OH-terminated α-cristobalite SiO2(101) with 4.9 single Si-OH groups per nm², band of the bend of OH bonded to Si (the highest in wavenumber of 3 such; one mode per cell) at the reacting site after the step O-H* + SiMe2(NMe2)2 → O-SiMe(NMe2)2* + CH4, 1.6 nm² cell by r²SCAN+rVV10 (remark: not checked against measurements; the product may have lower forms) → infrared intensity (per cell, field normal to the surface) 55 km/mol
β-Si3N4(0001) with 6.0 NH2/nm² and 6.0 NH/nm², band of the rock of CH3 bonded to N (mixed with the rock of CH3 bonded to C; the lower in wavenumber of 2 such; 5 modes per cell) at the reacting site after the step N-H* + Hf(NEtMe)4 → N-Hf(NEtMe)3* + HNEtMe, 1.5 nm² cell by rev-vdW-DF2 (remark: not checked against measurements; the product may have lower forms) → infrared intensity (per cell, field normal to the surface) 1.5 km/mol
clean Si(111)-2×2 with adatoms, band of the antisymmetric deformation of BH3 bonded to Si (2 modes per cell) at the reacting site after the step B2H6(g) → BH3* + BH3(g) (at an adatom and the nearest rest atom (bare Si and bare Si)), 1.5 nm² cell by r²SCAN+rVV10 (remark: not checked against measurements; this method's intensities are noisy on Si and Ge, and weak ones by twofold or more; the product may have lower forms) → infrared intensity (per cell, field normal to the surface) 0.1 km/mol
Ge(110) covered with hydrogen except at the reacting site, band of the bend of GeH bonded to three Ge (2 modes per cell) at the reacting site before the step SiH4(g) → SiH3* + H* (at two bonded surface atoms (bare Ge and bare Ge)), 1.4 nm² cell by GGA-PBEsol (remark: not checked against measurements) → infrared intensity (per cell, field normal to the surface) 1.2 km/mol
hydroxyl-terminated monoclinic HfO2(-111) with 2.3 terminal and 2.3 bridged OH per nm², band of the symmetric Hf-O stretch of OH bonded to two Hf (mixed with the symmetric Hf-O stretch of O bonded to two Hf; skeletal bend at Hf bonded to two Cl and three O; one mode per cell) at the reacting site before the step (O)2HfCl2* + H2O → (O)2HfCl(OH)* + HCl (earlier: HfCl4 binds at O-H and loses Cl as HCl, then the grafted group loses Cl as HCl to another O-H), 1.3 nm² cell by rev-vdW-DF2 (remark: not checked against measurements; less sure, as it couples to atoms that were held) → infrared intensity (per cell, field normal to the surface) 5.5 km/mol
AlN(10-10) with NH2 and H coadsorbed one per site on all first-layer Al and N atoms respectively, band of the C-H stretch of CH3 bonded to N (the 3rd highest in wavenumber of 3 such; 2 modes per cell) at the reacting site after the step N-H* + Hf(NEtMe)4 → N-Hf(NEtMe)3* + HNEtMe, 0.9 nm² cell by GGA-PBEsol (remark: not checked against measurements; the product may have lower forms) → infrared intensity (per cell, field normal to the surface) 6.2 km/mol
hydroxylated α-Al2O3(0001), with 15.3 bridging OH per nm², band of the O-H stretch of hydrogen-bonded OH bonded to two Al (the 4th highest in wavenumber of 4 such; one mode per cell) at the reacting site before the step O-H* + O-MoF5* → (O)2MoF4* + HF (earlier: MoF6 binds at O-H and loses F as HF), 1.4 nm² cell by rev-vdW-DF2 (remark: not checked against measurements) → infrared intensity (per cell, field normal to the surface) 0.2 km/mol